Computed values

HfRu4Zn2Ge (space group P4/mmm) by r²SCAN -> E_form -0.32 eV per atom